Computed values

crystal	symmetry	theory	calculated bandgap energy [eV]
hexagonal Cd3BeS4	No. 186	HSE	2.8